Simulation summary

amorphous SiO₂ with 4.1 OH per 100 Å² of surface, reaction O-H* + Hf(OtBu)4 → O-Hf(OtBu)3* + tBuOH (Hf(OtBu)4 = tetrakis(tert-butoxo)hafnium) at a full inhibitor layer of (dimethylamino)trimethylsilane (bound by SiMe3(NMe2) + H* → SiC3H9* + C2H7N; 2.8 per nm²), less one molecule per cell,, cell footprint 1.45 nm², gas pressure set to 10 Pa | transition-state theory on ωB97M-V//r²SCAN+rVV10 (remark: not checked against measurements; one patch of a glass that a learned potential made; the slab has a lower form; with estimated vibrations) | log10 of the rate constant of desorption of the gaseous product in s⁻¹ (250 °C): 12.2
a-HfO₂ surface covered with fluorine at 6.7 atoms/nm², reaction [C4H9S]* + MoCl5 → Cl* + [C4H9S]MoCl4 at a full inhibitor layer of butanethiol (bound by BuSH + F* → C4H9S* + HF; 4.2 per nm²), less one molecule per cell,, cell footprint 1.19 nm², gas pressure set to 10 Pa | transition-state theory on optB88-vdW//r²SCAN+rVV10 (remark: not checked against measurements; one patch of a glass that a learned potential made; the slab has a lower form; with estimated vibrations) | log10 of the rate constant of desorption of the gaseous product in s⁻¹ (400 °C): 10.9